DFT results

We ran r2SCAN on an O atom (of a hydroxyl; neighbours Ga at 1.94 Å (which has 4 O), Zn at 2.06 Å (4 O), In at 2.57 Å (6 O); H at 0.970 Å; 0.97 Å from the defect) at interstitial H (charge -1; as a hydroxyl; nearest metals Ga at 2.5 Å, Zn at 2.7 Å, In at 2.8 Å, Ga at 3.4 Å and Zn at 3.6 Å) in amorphous indium gallium zinc oxide with an atomic ratio of In:Ga:Zn = 1:1:4 (remark: such values missed their lab check; a learned potential made the glass; metals trap two of the electrons, and in HSE06 such forms are almost never as stable as charge +1; includes a lasting rearrangement of the glass) and found that its quadrupole coupling C_Q of ¹⁷O is -6.23 MHz and its field-gradient asymmetry η is 0.28.
We ran r2SCAN+rVV10 on an interstitial Si atom (Si$_{i}$) in 2H-tungsten(IV) selenide (remark: the spin is unsure; a lower state may be missing) and found that its unpaired electrons (charge +2) is 0.0, its unpaired electrons (charge 0) is 0.0, its unpaired electrons (charge -1) is 1, its unpaired electrons (charge -2) is 0.0 and its local moment on the Si atom (charge -1, in its PAW sphere) is 0.00 μB.
When an ordered monolayer of the alkyne C14H26 (R-C≡CH → RCC* + ½ H2, R = dodecyl) on bare Mo(110) (4.09 molecules per nm², 2 per cell) is calculated with BEEF-vdW on rev-vdW-DF2 geometries (remark: this kind of calculation missed its lab check; such changes were mostly too negative), the change in work function on coating is -0.71 eV.
When the gas-phase dissociation C2F3Cl → C2F3 + Cl (parent molecule: chlorotrifluoroethylene) is calculated with CCSD(T)//ωB97X-D3(BJ) (remark: not checked against measurements), the bond dissociation energy at 0 K is 4.12 eV.
We ran a collision-limit estimate on PBE0-D3(BJ) on the gas-phase reaction WCl3(NMe2)3 → WCl3(NMe2)2 + NMe2 (remark: not checked against measurements) and found that its log10 of an upper bound on the high-pressure rate constant in s⁻¹ (200 °C) is 0.0, its log10 of an upper bound on the high-pressure rate constant in s⁻¹ (300 °C) is 3.6 and its log10 of an upper bound on the high-pressure rate constant in s⁻¹ (400 °C) is 6.0.
When an O atom (bonded to 1 In and 2 Ga; 3.03 Å from the defect) at an O vacancy holding one H (charge +1; as H on metal; the missing O was bonded to 3 In and 1 Ga; nearest metals In at 1.9 Å, In at 2.1 Å, Ga at 2.4 Å, In at 2.4 Å and Ga at 3.3 Å) in InGaZnO$_{4}$ with an amorphous structure is calculated with LAK on r2SCAN geometries (remark: such values missed their lab check; a learned potential made the glass; includes a lasting rearrangement of the glass; the sign means little, as η is near 1), the quadrupole coupling C_Q of ¹⁷O is 4.35 MHz.
When an O atom (of a hydroxyl; neighbours Zn at 1.89 Å (which has 4 O), Zn at 2.04 Å (5 O), In at 2.30 Å (6 O); H at 0.970 Å; 0.97 Å from the defect) at interstitial H (charge +1; as a hydroxyl; nearest metals Zn at 2.3 Å, Zn at 2.4 Å, Ga at 2.5 Å, In at 2.9 Å and In at 2.9 Å) in amorphous indium gallium zinc oxide with an atomic ratio of In:Ga:Zn = 2:1:3 is calculated with HSE06 on r2SCAN geometries (remark: such values missed their lab check; a learned potential made the glass), the quadrupole coupling C_Q of ¹⁷O is -6.25 MHz and the field-gradient asymmetry η is 0.40.
When the reaction Ti(N(CH3)2)Cl* → TiCl* + N(CH3)2* on Al-terminated γ-TiAl(110) is calculated with optB88-vdW//rev-vdW-DF2 (remark: this method puts whole depositions too far uphill), the reaction energy (each species adsorbed separately) is 0.66 eV.
We ran LAK ΔSCF on r2SCAN geometries on an O atom (neighbours Ga at 1.84 Å (which has 4 O), Zn at 2.01 Å (3 O), Zn at 2.10 Å (4 O), In at 2.21 Å (6 O); 3.74 Å from the defect) at an O vacancy (charge +2; the missing O was bonded to 3 In and 1 Zn; nearest metals In at 2.1 Å, In at 2.2 Å, Zn at 2.4 Å, In at 2.8 Å and Zn at 3.5 Å) in amorphous indium gallium zinc oxide with an atomic ratio of In:Ga:Zn = 1:1:2 (remark: not checked against measurements; a learned potential made the glass; includes a lasting rearrangement of the glass; without the cell's charged background, about 0.2 eV higher per unit of positive charge) and found that its core-level O 1s binding-energy shift (relative to its element's mean in the defect-free film) is -0.04 eV.
When BaSnO$_{3}$ crystallized in a perovskite lattice (biaxially strained (001) film, ε = -2%, space group I4/mcm) is calculated with HSE06 on r2SCAN+rVV10 geometries (remark: not checked against measurements), the computed band gap is 3.0 eV.
We ran r2SCAN+rVV10 on a Hf atom (in Cl3Hf; bonded to 3 Cl, and to 2 N and Ga of the surface) of the adsorbed product of the step HfCl4 → HfCl3* + Cl* on clean GaN(10-10) (surface coverage 1.01 nm⁻²) (remark: the product may have lower forms) and found that its shortest bond length Hf-Cl is 2.31 Å, its longest bond length Hf-Cl is 2.53 Å, its shortest bond length Hf-N (to the surface) is 2.12 Å, its longest bond length Hf-N (to the surface) is 2.13 Å, its bond length Hf-Ga (to the surface) is 2.67 Å and its height above the adsorbate-free surface's top heavy atom is 1.5 Å.
When one NH3 molecule in a-SiN:H ([H] = 20 at.%, cell composition Si$_{44}$N$_{62}$H$_{26}$) (at rest in the lowest-energy site of one cell, centered 2.24 Å from the nearest atom of the pristine glass, shortest contact N–Si 1.83 Å) is calculated with r2SCAN+rVV10 (remark: the glass is a bond-switching model; bonds of the glass change; for the intact gas, which may also react with the glass), the harmonic wavenumber of the guest with the glass held still (highest mode) is 3390 cm-1, the harmonic wavenumber of the guest with the glass held still (2nd highest mode) is 3380 cm-1, the harmonic wavenumber of the guest with the glass held still (3rd highest mode) is 3320 cm-1, the harmonic wavenumber of the guest with the glass held still (4th highest mode) is 1590 cm-1, the harmonic wavenumber of the guest with the glass held still (5th highest mode) is 1580 cm-1 and the harmonic wavenumber of the guest with the glass held still (6th highest mode) is 1390 cm-1.
We ran LAK ΔSCF on r2SCAN geometries on a Ga atom (with a share of the trapped electrons; neighbours O at 1.90, 1.90 and 1.91 Å; nearest metal Ga at 2.46 Å; 1.57 Å from the defect) at an O vacancy (charge 0; the missing O was bonded to 1 In and 2 Ga; nearest metals Ga at 1.3 Å, Ga at 1.6 Å, In at 2.2 Å, In at 3.4 Å and Ga at 3.4 Å) in amorphous In-Ga-Zn oxide (In:Ga:Zn = 1:4:1) (remark: not checked against measurements; a learned potential made the glass) and found that its core-level Ga 2p binding-energy shift (relative to its element's mean in the defect-free film) is -0.27 eV.
We ran RPBE at r2SCAN's lattice on C on N's site in β-Si3N4 in P63/m (charge +1, C3 symmetry, atom: the defect's C, with 1 N and 3 Si as neighbours) and found that its single-atom (Einstein) wavenumber (stiffest axis, with all other atoms held) is 803 cm-1.
We ran r2SCAN ΔSCF on r2SCAN+rVV10 geometries on a surface Al atom (bonded to F and 3 O, and to C of the adsorbate; 1.4 Å below the adsorbate-free surface's top heavy atom) beside intact adsorbed AlEt3 on F-terminated amorphous Al$_{2}$O$_{3}$ (7.2 F nm⁻²) (surface coverage 0.90 nm⁻²) (remark: its lab check passed, but had no case like this; one small patch, and a learned potential made the glass; the surface is metastable, as it has a lower form; partly dissociated, with a bond stretched by over 18%; a bond of the surface opens) and found that its core-level Al 2p3/2 binding-energy shift (relative to the substrate's own line) is -0.31 eV, its initial-state part of the Al 2p3/2 shift (relative to the substrate's own line) is -0.21 eV and its final-state (screening) part of the Al 2p3/2 shift (relative to the substrate's own line) is -0.10 eV.
When an O vacancy with added N near the interface of amorphous Al2O3 on amorphous InGa3Zn2O8 (0.3 Å into the amorphous InGa3Zn2O8 from interface 1) is calculated with TASK (remark: one site in one model; a metastable level in HSE06; includes a wider rearrangement of the stack; the same calculation in HSE06 missed its lab check), the transition level above valence band of amorphous InGa3Zn2O8 (+2/+1) is 1.41 eV.
When aqueous Si-Ge scission with HF as the etching species (SiH(GeH$_{3}$)$_{2}$-GeH$_{3}$ cluster for SiGe) (microsolvated by 3 extra waters, 1 mol/L etchant, associative route) is calculated with r2SCAN-D4/SMD//B3LYP-D4 (remark: this method missed its lab check; in ωB97M-V/SMD it lies below a neighboring minimum, so is no barrier from that side), the Gibbs energy of the first transition state relative to the separated reactants (Si-F forms and 2 H transfers, 25 °C) is 76.4 kJ/mol and the Gibbs energy of the third transition state relative to the separated reactants (H transfer, 25 °C) is 89.4 kJ/mol.
We ran ωB97M-V//ωB97X-D3(BJ) on the gas-phase dissociative ionization e⁻ + BMeI → BI⁺ + CH3 + 2 e⁻ (remark: not checked against measurements) and found that its thermochemical threshold energy at 0 K is 12.25 eV.
When BF$_{3}$/CoSi$_{2}$(111), clean surface, Si-Co-Si trilayer termination (coverage 0.91 per nm², reacted: split into BF2 (on Co) and F (on Si), 1 B-F bond opened) is calculated with rev-vdW-DF2 (remark: not checked against measurements; other products may be lower), the reactive adsorption energy from the gas (negative if exothermic) is -0.33 eV.
We ran HSE06 on vanadium substituting for In in bixbyite diindium trioxide (6-coordinate In site, mean In–O bond length 2.19 Å, spin-only moments 0 μB (charge +2) and 1 μB (charge +1)) (remark: the host also self-traps holes; such barriers missed their lab check, and real ones can be far lower) and found that its classical capture barrier from the configuration-coordinate curves (hole capture at charge +1) is 0.10 eV and its Marcus capture barrier (hole capture at charge +1) is 0.05 eV.
We ran CCSD(T)//PBE0-D3(BJ) on the gas-phase reaction AlH2(CH3CH(CH3)O) → AlH3 + CH3C(CH3)O (remark: the same calculation in ωB97M-V missed its lab check on main-group barriers; the saddle lies below the separated products) and found that its activation enthalpy at 298 K (one step) is 136.3 kJ/mol.
We ran r2SCAN ΔSCF on a Zn atom (neighbours O at 1.82, 1.85 and 1.91 Å; nearest metal Zn at 2.94 Å; 3.29 Å from the defect) at an O vacancy (charge +2; the missing O was bonded to 3 In and 1 Zn; nearest metals Zn at 2.1 Å, In at 2.4 Å, In at 2.6 Å, In at 2.7 Å and Zn at 2.8 Å) in amorphous InZnO_x (In/Zn = 1/1) (remark: not checked against measurements; a learned potential made the glass; without the cell's charged background, about 0.2 eV higher per unit of positive charge) and found that its core-level Zn 2p binding-energy shift (relative to its element's mean in the defect-free film) is 0.44 eV.
When As substituting for O (AsO) in monoclinic hafnium(IV) oxide in #14 (q = +2, S = 1/2, 3-fold coordinated O site with a mean Hf–O distance of 2.08 Å, approximate C1 symmetry) is calculated with PBEsol on HSE06 geometries (remark: this charge is never the stable one), the net spin on all the As atoms is 0.47 electrons, the net spin on all the Hf atoms is 0.17 electrons and the net spin on all the O atoms is 0.36 electrons.
When pyrite-type copper ditelluride (r2SCAN-relaxed structure) is calculated with HSE06, the mean Fermi velocity is 5.11 ×10⁵ m/s.